Simulation summary

AuIn8Sb (space group C222)
functional: PBE
computed band gap: 0.00 eV